When Al1 La1 N2 (space group P2₁/c) is calculated with r2SCAN, the shear modulus is 45 GPa and the Young's modulus is 119 GPa.
When C5 Sc4 Ta2 (space group C2/m) is calculated with r2SCAN, the bulk modulus is 163 GPa.
We ran r2SCAN+rVV10 on Cs2TlUCl6 (space group P21/c) and found that its formation energy is -2.12 eV/atom.
When the (010) Cd7 Cu1 Mg23 S32 Tl1 surface (space group Cm) is calculated with r2SCAN, the surface energy is 0.60 J/m2.
When Ca5 O24 Re6 (space group C2) is calculated with r2SCAN (remark: the magnetic order is undecided), the largest atomic moment is 0.32 μB, the magnetisation is 0.10 T, the size of the spin polarisation at Fermi level is 100 % and the lead of parallel spins over the best other order is 0.5 meV per magnetic atom.
We ran r2SCAN on B8 Pb2 Zr5 (space group P6̄m2) and found that its volume is 13.4 Å³/atom.
We ran r2SCAN+rVV10 on diindium selenide (space group P6₃/mmc) and found that its bulk modulus is 33 GPa.
We ran the study of a defect (r2SCAN+rVV10, against HSE06's band edges) on a Cu-for-Ge substitution in Ge2 I4 Pt1 Te2 (space group P3̄m1) and found that its defect's formation energy in mid-gap, under the growth that favours it is -0.46 eV.
When Al1 N1 O3 Pr2 (space group I4mm) is calculated with r2SCAN, the volume is 12.6 Å³/atom.
When ReRuB3 (space group P63mc) is calculated with r2SCAN, the formation energy is -0.38 eV/atom.
When Ba1 Cu2 F2 Se1 Sr1 Te1 (space group P4/nmm) is calculated with derived from a search for surface states (r2SCAN) (remark: may differ on a face or cut of like energy), the share of the crystal's semilocal gap that the face keeps is 75 %.
When Ba8MgMn3O12 (space group Pm) is calculated with r2SCAN+U, the bulk modulus is 78 GPa.